Relaxed structures from a DFT study of P on As's site at the Ga core of the perfect 60° dislocation in GaAs (F-43m)

They can include metastable forms and reference structures, such as a clean host or a free molecule. Learned potentials proposed many of the starting structures, and made any amorphous part.

The defect in the dipole's cell (As287Ga288P, charge -2), relaxed in r2SCAN:
576
Lattice="18.9511 -19.7375 -0.8986 22.6495 19.7375 0.508 0 0 16.0337" pbc="T T T"
As 24.765 -0.436 -0.214
As 23.006 -3.714 0.015
Ga 18.332 -2.883 0.001
Ga 25.311 -2.861 0.016
Ga 23.173 -6.173 0.142
As 16.097 -3.758 0.087
As 20.643 -16.859 0.206
Ga 23.021 -16.024 0.204
As 23.187 -13.557 0.235
As 25.606 -10.268 0.231
Ga 20.918 -9.456 0.222
As 20.866 -6.997 0.164
As 27.961 -6.904 0.206
Ga 16.261 -6.2 0.224
As 30.354 -3.398 0.177
Ga 16.105 -16.049 0.262
As 16.268 -13.592 0.324
Ga 25.551 -12.759 0.251
Ga 18.568 -12.748 0.264
As 18.615 -10.292 0.266
Ga 27.953 -9.42 0.271
Ga 30.303 -5.946 0.27
Ga 14.058 -9.491 0.386
As 14.007 -7.066 0.39
Ga 11.645 -3.022 0.415
As 11.138 -0.647 0.379
As 11.776 -10.299 0.512
Ga 32.932 -2.7 0.456
Ga 9.472 -6.373 0.622
As 33.595 -0.316 0.629
Ga 35.95 0.409 0.644
As 7.159 -7.049 0.728
As 9.471 -3.989 0.743
As 40.441 -0.438 0.652
As 36.458 2.847 0.83
Ga 5.171 -2.856 0.875
Ga 1.204 0.44 1.042
Ga 32.051 3.951 1.026
Ga 34.423 7.028 0.959
As 5.712 -0.438 1.07
Ga 8.135 0.331 1.067
As 8.821 2.746 1.138
As 32.112 6.349 1.064
Ga 30.232 0.959 1.174
Ga 29.809 10.278 1.172
P 29.841 3.267 1.268
Ga 11.357 3.456 1.267
As 11.313 6.008 1.252
Ga 13.651 6.931 1.33
Ga 27.548 7.102 1.285
As 13.656 9.451 1.275
As 27.51 9.518 1.283
Ga 16.004 10.275 1.348
As 16.065 12.759 1.345
Ga 25.33 13.591 1.344
Ga 25.458 3.724 1.429
As 18.406 6.15 1.416
As 25.31 6.179 1.375
Ga 20.714 6.978 1.416
As 20.67 9.44 1.381
Ga 22.976 10.277 1.36
As 23.028 12.736 1.38
Ga 18.425 13.557 1.39
As 18.627 16.019 1.444
As 25.505 16.044 1.417
As 14.444 -0.545 1.548
As 16.252 2.835 1.471
As 23.21 2.86 1.532
Ga 18.558 3.683 1.505
Ga 20.999 16.863 1.457
Ga 16.673 0.385 1.675
As 21.347 -0.443 1.767
As 28.257 -0.286 1.805
Ga 23.603 0.416 1.758
As 19.514 -3.72 2.028
Ga 21.79 -2.883 1.989
As 26.61 -3.63 2.059
Ga 14.93 -2.932 2.073
Ga 28.945 -2.673 2.086
Ga 19.526 -16.026 2.218
Ga 22.032 -12.733 2.239
As 22.089 -10.267 2.228
Ga 24.42 -9.444 2.224
As 17.414 -7.02 2.228
As 24.389 -6.97 2.161
Ga 19.691 -6.175 2.16
Ga 26.715 -6.107 2.182
As 17.194 -16.888 2.252
As 19.704 -13.567 2.26
Ga 15.158 -12.747 2.34
As 29.117 -10.309 2.293
Ga 17.471 -9.469 2.275
As 31.475 -6.873 2.301
As 15.189 -10.308 2.374
Ga 12.866 -6.27 2.412
Ga 33.856 -6.109 2.442
As 12.748 -3.856 2.399
Ga 10.633 -9.529 2.541
As 34.018 -3.634 2.485
Ga 32.303 0.703 2.517
As 10.611 -7.128 2.599
Ga 36.45 -2.861 2.553
As 36.987 -0.435 2.66
Ga 39.356 0.412 2.667
Ga 6.074 -6.208 2.758
Ga 8.463 -3.095 2.79
Ga 35.396 3.757 2.835
As 6.161 -3.776 2.854
As 35.52 6.188 2.937
As 2.28 -0.415 3.04
As 33.116 3.019 2.959
As 9.054 -0.728 3.091
Ga 4.654 0.437 3.074
As 5.204 2.866 3.105
Ga 7.651 3.624 3.137
Ga 30.979 7.109 3.096
Ga 28.768 3.935 3.213
As 7.758 6.116 3.161
Ga 10.137 6.9 3.234
As 30.959 9.515 3.154
As 12.667 2.708 3.311
As 28.691 6.343 3.278
Ga 12.486 10.337 3.256
Ga 26.388 10.317 3.303
As 26.422 12.751 3.337
Ga 13.146 0.236 3.43
Ga 14.989 3.638 3.431
As 14.878 6.125 3.359
As 21.881 6.157 3.43
Ga 17.209 6.965 3.405
Ga 24.164 6.999 3.38
As 17.181 9.442 3.362
As 24.112 9.452 3.36
Ga 19.512 10.261 3.384
As 19.574 12.726 3.393
Ga 21.903 13.561 3.394
Ga 24.435 16.889 3.437
As 19.765 2.856 3.538
As 26.601 2.93 3.455
Ga 22.044 3.699 3.516
As 22.102 16.02 3.451
As 17.89 -0.448 3.73
Ga 20.151 0.407 3.729
Ga 27.044 0.51 3.73
As 24.814 -0.416 3.805
As 23.016 -3.703 4.022
Ga 18.332 -2.883 4.01
Ga 25.322 -2.85 4.019
Ga 23.178 -6.166 4.148
As 16.096 -3.759 4.096
As 20.642 -16.859 4.213
Ga 23.02 -16.024 4.212
As 23.186 -13.556 4.243
As 25.605 -10.269 4.238
Ga 20.919 -9.453 4.23
As 20.87 -6.992 4.172
As 27.957 -6.907 4.209
Ga 16.261 -6.2 4.233
As 30.331 -3.41 4.169
Ga 16.088 -16.049 4.261
As 16.261 -13.592 4.33
Ga 25.55 -12.759 4.259
Ga 18.564 -12.748 4.27
As 18.615 -10.29 4.274
Ga 27.951 -9.424 4.276
Ga 30.298 -5.959 4.269
Ga 14.059 -9.491 4.394
As 14.007 -7.066 4.399
Ga 11.645 -3.022 4.425
As 11.14 -0.646 4.396
As 11.778 -10.301 4.52
Ga 32.869 -2.691 4.464
Ga 9.472 -6.374 4.631
As 33.389 -0.253 4.56
Ga 35.831 0.437 4.629
As 7.16 -7.052 4.739
As 40.441 -0.44 4.657
As 9.471 -3.99 4.753
As 36.424 2.858 4.822
Ga 5.174 -2.857 4.884
Ga 1.205 0.441 5.049
Ga 32.131 3.943 4.999
Ga 34.429 7.026 4.964
As 5.72 -0.44 5.077
Ga 8.143 0.33 5.074
As 8.823 2.746 5.146
As 32.119 6.34 5.071
As 29.879 3.142 5.211
Ga 29.812 10.275 5.183
Ga 11.357 3.456 5.276
As 11.314 6.008 5.259
Ga 13.651 6.93 5.338
Ga 27.553 7.092 5.294
As 13.656 9.451 5.282
As 27.514 9.51 5.295
As 16.066 12.76 5.349
As 18.406 6.148 5.426
As 25.309 6.189 5.389
Ga 20.715 6.976 5.428
As 20.671 9.438 5.391
Ga 16.004 10.274 5.355
Ga 22.977 10.274 5.371
As 23.03 12.733 5.389
Ga 18.427 13.557 5.398
Ga 25.332 13.589 5.358
As 18.627 16.018 5.449
As 25.508 16.041 5.427
As 16.252 2.834 5.481
As 23.214 2.862 5.54
Ga 18.558 3.682 5.516
Ga 25.456 3.74 5.45
Ga 20.999 16.861 5.464
As 14.442 -0.546 5.558
Ga 16.671 0.384 5.687
As 21.357 -0.44 5.776
As 28.26 -0.353 5.792
Ga 23.615 0.42 5.763
As 19.518 -3.718 6.036
Ga 21.795 -2.88 5.998
Ga 30.254 0.914 6.049
As 26.605 -3.647 6.069
Ga 14.929 -2.933 6.083
Ga 28.957 -2.754 6.116
Ga 19.519 -16.026 6.221
Ga 22.03 -12.734 6.246
As 22.088 -10.268 6.236
Ga 24.419 -9.447 6.232
As 17.416 -7.018 6.237
As 24.387 -6.973 6.169
Ga 19.694 -6.173 6.168
Ga 26.716 -6.124 6.191
As 17.181 -16.886 6.253
As 19.7 -13.567 6.267
As 29.117 -10.309 6.3
Ga 17.474 -9.466 6.284
As 31.475 -6.874 6.304
Ga 15.165 -12.742 6.351
As 15.191 -10.304 6.383
Ga 12.865 -6.273 6.421
Ga 33.855 -6.106 6.441
As 12.747 -3.858 6.409
Ga 10.633 -9.533 6.55
As 34.015 -3.622 6.47
As 10.61 -7.132 6.608
Ga 36.449 -2.855 6.552
As 36.943 -0.421 6.626
Ga 39.334 0.416 6.651
Ga 32.565 0.708 6.706
Ga 6.074 -6.212 6.768
Ga 8.462 -3.098 6.8
As 6.161 -3.779 6.863
Ga 35.438 3.77 6.859
As 35.526 6.198 6.95
As 2.289 -0.414 7.041
As 33.15 3.069 6.989
As 9.053 -0.73 7.102
Ga 4.661 0.438 7.077
As 5.205 2.867 7.111
Ga 7.652 3.624 7.144
Ga 30.993 7.096 7.108
As 7.758 6.117 7.169
Ga 10.138 6.9 7.242
As 30.961 9.503 7.163
As 12.666 2.706 7.319
Ga 28.769 3.905 7.254
As 28.708 6.315 7.278
Ga 12.487 10.334 7.263
Ga 26.394 10.303 7.318
As 26.424 12.741 7.349
Ga 13.139 0.233 7.437
Ga 14.987 3.637 7.439
As 14.876 6.123 7.367
As 21.883 6.155 7.441
Ga 17.207 6.963 7.413
Ga 24.165 6.999 7.398
As 17.181 9.438 7.368
As 24.112 9.451 7.372
Ga 19.511 10.259 7.392
As 19.575 12.723 7.398
Ga 21.904 13.56 7.401
Ga 24.438 16.892 7.443
As 19.771 2.856 7.548
As 26.601 2.912 7.469
Ga 22.051 3.697 7.532
As 22.106 16.018 7.456
As 17.896 -0.446 7.739
Ga 20.159 0.408 7.74
As 24.828 -0.429 7.809
Ga 27.058 0.494 7.761
As 23.017 -3.705 8.033
Ga 18.334 -2.882 8.019
Ga 25.328 -2.866 8.037
As 16.097 -3.758 8.104
As 20.64 -16.857 8.216
Ga 23.019 -16.023 8.217
As 23.185 -13.556 8.25
As 25.605 -10.27 8.247
Ga 20.921 -9.453 8.239
As 20.871 -6.992 8.18
As 27.958 -6.912 8.221
Ga 16.261 -6.2 8.241
Ga 23.179 -6.168 8.158
As 30.343 -3.427 8.196
Ga 16.104 -16.045 8.277
As 16.265 -13.588 8.341
Ga 25.55 -12.761 8.267
Ga 18.567 -12.746 8.28
As 18.617 -10.289 8.283
Ga 27.952 -9.428 8.286
Ga 30.304 -5.977 8.282
Ga 14.059 -9.492 8.404
As 14.007 -7.067 8.407
Ga 11.642 -3.025 8.434
As 11.137 -0.649 8.409
As 11.777 -10.303 8.531
Ga 32.895 -2.735 8.479
Ga 9.471 -6.379 8.64
As 40.446 -0.438 8.636
As 7.159 -7.061 8.747
As 33.521 -0.318 8.672
Ga 35.926 0.433 8.667
As 9.469 -3.994 8.762
As 36.445 2.863 8.848
Ga 5.173 -2.855 8.891
Ga 1.208 0.443 9.041
Ga 32.126 3.94 9.046
Ga 34.431 7.024 8.982
As 5.718 -0.439 9.085
Ga 8.142 0.331 9.082
As 32.121 6.337 9.093
As 8.822 2.746 9.154
Ga 29.812 10.264 9.193
As 29.884 3.115 9.266
Ga 11.356 3.455 9.284
As 11.313 6.007 9.268
Ga 13.65 6.929 9.346
Ga 27.572 7.048 9.315
As 13.655 9.45 9.289
As 27.522 9.478 9.304
As 16.067 12.756 9.347
As 18.404 6.148 9.433
As 25.316 6.175 9.4
Ga 20.713 6.976 9.436
As 20.669 9.438 9.399
Ga 16.003 10.271 9.358
Ga 22.974 10.275 9.38
As 23.029 12.734 9.398
Ga 18.427 13.556 9.4
Ga 25.329 13.594 9.362
As 18.631 16.019 9.444
As 25.506 16.045 9.433
As 16.252 2.834 9.488
Ga 18.559 3.682 9.524
Ga 25.472 3.726 9.484
Ga 21.003 16.863 9.465
As 14.439 -0.547 9.564
As 23.225 2.856 9.554
Ga 16.668 0.384 9.691
As 21.372 -0.439 9.782
As 28.284 -0.357 9.823
Ga 23.639 0.415 9.783
As 19.518 -3.717 10.044
Ga 21.796 -2.881 10.009
As 26.61 -3.651 10.086
Ga 14.928 -2.934 10.09
Ga 28.964 -2.762 10.141
Ga 30.297 0.881 10.105
Ga 19.529 -16.024 10.232
As 22.089 -10.267 10.245
Ga 24.42 -9.448 10.241
As 17.416 -7.018 10.245
As 24.388 -6.973 10.179
Ga 19.694 -6.172 10.177
Ga 26.717 -6.127 10.204
As 17.197 -16.883 10.266
As 19.705 -13.565 10.276
Ga 22.033 -12.733 10.255
As 29.116 -10.312 10.31
Ga 17.474 -9.466 10.293
As 31.476 -6.883 10.319
Ga 15.166 -12.742 10.363
As 15.191 -10.305 10.393
Ga 12.864 -6.275 10.43
Ga 33.861 -6.132 10.447
As 12.747 -3.861 10.416
As 34.038 -3.659 10.477
Ga 10.631 -9.537 10.561
As 10.609 -7.135 10.617
Ga 36.472 -2.869 10.558
As 37.038 -0.444 10.633
Ga 39.393 0.415 10.653
Ga 32.615 0.703 10.745
Ga 6.072 -6.211 10.773
Ga 8.46 -3.098 10.808
As 6.158 -3.778 10.87
Ga 35.438 3.77 10.884
As 2.279 -0.411 11.046
As 33.151 3.07 11.029
As 35.527 6.197 10.966
As 9.047 -0.73 11.111
Ga 4.653 0.438 11.083
As 5.202 2.867 11.118
Ga 30.989 7.088 11.133
Ga 7.65 3.623 11.152
As 7.757 6.115 11.177
As 30.96 9.496 11.174
As 12.666 2.707 11.328
As 28.72 6.268 11.305
Ga 10.136 6.898 11.251
Ga 12.487 10.329 11.273
Ga 26.39 10.309 11.31
As 26.422 12.745 11.348
Ga 13.144 0.235 11.447
Ga 14.987 3.638 11.447
Ga 28.815 3.841 11.382
As 14.876 6.125 11.376
As 21.882 6.154 11.446
Ga 17.207 6.965 11.421
Ga 24.166 6.993 11.405
As 17.179 9.441 11.375
As 24.112 9.448 11.377
Ga 19.509 10.261 11.399
As 19.573 12.726 11.405
Ga 21.901 13.564 11.407
As 26.616 2.894 11.497
Ga 22.054 3.696 11.541
As 22.103 16.022 11.462
Ga 24.435 16.894 11.45
As 19.772 2.856 11.554
As 17.891 -0.448 11.74
Ga 20.153 0.406 11.738
As 24.851 -0.427 11.828
Ga 27.101 0.477 11.824
As 23.017 -3.706 12.041
Ga 18.332 -2.883 12.026
As 16.096 -3.759 12.112
Ga 25.327 -2.865 12.053
As 20.645 -16.858 12.228
Ga 23.022 -16.024 12.227
Ga 20.921 -9.453 12.247
As 20.87 -6.993 12.189
As 27.959 -6.911 12.234
Ga 16.26 -6.202 12.249
Ga 23.178 -6.168 12.168
As 30.352 -3.425 12.213
Ga 16.107 -16.046 12.289
As 23.187 -13.557 12.259
Ga 25.551 -12.761 12.276
Ga 18.57 -12.746 12.289
As 18.617 -10.289 12.292
As 25.605 -10.27 12.256
Ga 27.952 -9.427 12.296
Ga 30.305 -5.97 12.294
As 16.27 -13.589 12.35
Ga 14.056 -9.496 12.413
As 14.005 -7.07 12.416
Ga 11.644 -3.024 12.441
As 11.137 -0.648 12.409
As 11.774 -10.31 12.541
Ga 32.921 -2.758 12.475
Ga 9.471 -6.375 12.647
As 33.654 -0.379 12.617
As 40.454 -0.438 12.661
Ga 36.005 0.42 12.65
As 7.158 -7.053 12.752
As 9.47 -3.991 12.769
Ga 5.17 -2.855 12.899
As 36.452 2.86 12.865
Ga 34.418 7.015 12.997
As 5.709 -0.438 13.093
Ga 8.133 0.331 13.091
Ga 1.212 0.442 13.058
Ga 32.082 3.906 13.096
As 32.111 6.312 13.111
As 8.82 2.745 13.162
Ga 29.809 10.275 13.197
Ga 11.355 3.455 13.292
As 11.312 6.007 13.277
Ga 27.555 7.082 13.298
As 13.655 9.45 13.301
As 27.513 9.502 13.296
As 29.892 2.985 13.393
As 18.405 6.15 13.44
As 25.314 6.17 13.403
Ga 13.649 6.93 13.355
Ga 20.714 6.977 13.443
As 20.669 9.44 13.406
Ga 16.004 10.27 13.37
Ga 22.974 10.277 13.385
As 23.027 12.736 13.404
As 16.067 12.753 13.364
Ga 18.427 13.554 13.411
Ga 25.329 13.592 13.368
As 25.503 16.045 13.441
As 16.252 2.835 13.495
Ga 18.558 3.684 13.529
Ga 25.482 3.716 13.507
As 18.635 16.015 13.461
Ga 21.006 16.863 13.477
As 14.444 -0.544 13.572
As 23.225 2.859 13.561
Ga 16.673 0.385 13.699
As 21.351 -0.443 13.778
Ga 23.609 0.414 13.772
As 28.326 -0.343 13.87
Ga 21.792 -2.883 14.014
As 19.515 -3.719 14.051
As 26.604 -3.656 14.095
Ga 14.93 -2.932 14.098
Ga 28.949 -2.733 14.143
Ga 19.53 -16.026 14.242
Ga 24.417 -9.451 14.25
As 24.383 -6.979 14.187
Ga 19.692 -6.174 14.185
Ga 26.709 -6.125 14.214
As 17.2 -16.886 14.277
As 19.705 -13.567 14.285
Ga 22.032 -12.735 14.264
As 22.087 -10.27 14.254
As 29.116 -10.309 14.32
Ga 17.473 -9.467 14.301
As 17.414 -7.019 14.253
As 31.475 -6.874 14.333
Ga 15.166 -12.743 14.37
As 15.191 -10.306 14.401
Ga 12.867 -6.271 14.438
As 12.749 -3.857 14.424
Ga 33.86 -6.123 14.463
As 34.036 -3.651 14.5
Ga 10.632 -9.528 14.566
As 10.611 -7.127 14.624
Ga 36.468 -2.865 14.57
Ga 32.662 0.607 14.607
As 37.029 -0.443 14.666
Ga 39.384 0.412 14.676
Ga 30.301 0.807 14.657
Ga 6.072 -6.209 14.781
Ga 8.46 -3.097 14.815
As 6.158 -3.776 14.878
Ga 35.416 3.764 14.899
As 33.15 3.015 15.041
As 35.531 6.192 14.972
As 9.045 -0.728 15.118
As 2.277 -0.412 15.063
Ga 4.651 0.438 15.097
As 5.203 2.867 15.129
Ga 30.972 7.113 15.126
Ga 7.65 3.624 15.162
As 7.758 6.116 15.187
As 30.959 9.517 15.178
As 12.667 2.708 15.336
Ga 28.8 3.955 15.34
As 28.683 6.356 15.298
Ga 10.137 6.9 15.26
Ga 12.486 10.335 15.284
Ga 26.39 10.309 15.318
As 14.877 6.125 15.384
Ga 17.208 6.965 15.43
Ga 24.167 6.999 15.406
As 17.18 9.442 15.387
As 24.111 9.452 15.383
Ga 19.51 10.262 15.409
As 19.572 12.727 15.417
As 26.421 12.746 15.357
Ga 21.901 13.563 15.418
Ga 13.148 0.236 15.456
As 26.639 2.885 15.503
Ga 14.989 3.638 15.455
Ga 22.045 3.696 15.543
As 21.883 6.155 15.453
As 22.101 16.022 15.477
Ga 24.434 16.892 15.461
As 19.766 2.856 15.56
Ga 20.157 0.407 15.748
As 17.894 -0.447 15.751
Ga 27.012 0.419 15.784
